With optB88-vdW, we obtain for AgPtGa8 in C222 (remark: doubtful: it includes the strain energy of another functional's geometry) an energy of mixing from PtGa4 and AgGa4 in the Ccce structure of 8.260 meV/atom.